Simulation summary

TlCoFe2Br8 [#1] was studied in r2SCAN+U+rVV10, where its magnetisation μ0M equals 0.19 T. FePd [#129] was studied in DFT (r2SCAN), where its magnetisation μ0M equals 1.44 T and its Fermi-level spin polarization equals -61 %. As measured, FePd (L1_0, P4/mmm) has a saturation magnetisation of 1.382 T (298 K). Within r2SCAN+U, K2FeNp3O12 [#2] is found to have a magnetisation μ0M of 0.26 T. Eu2B5O9(OH)·H2O [#1] was studied in DFT (r2SCAN), where its magnetisation μ0M equals 0.79 T. Cs5PdO2Se [#123] was studied in r2SCAN+rVV10, where its magnetisation μ0M equals 0.036 T and its Fermi-level spin polarization equals -100 %. La8Bi3Sb3 [#5] was studied in r2SCAN+rVV10, where its magnetisation μ0M equals 0.087 T and its Fermi-level spin polarization equals -18 %. Within DFT (r2SCAN), MnNiCu2 [I4/mmm] is found to have a magnetisation μ0M of 1.08 T and a Fermi-level spin polarization of -23 %. Within r2SCAN+rVV10, C32H32CuN2O10 [#2] is found to have a magnetisation μ0M of 0.016 T.